Task: estimate the HSE06 result for Al5Sb3Se3 (Pmm2) (+1.6% uniaxial strain along [010]).
Answer: maximum first-shell Se–neighbour separation r_max 2.513 angstrom and mean strain normal to the load axis -0.340 %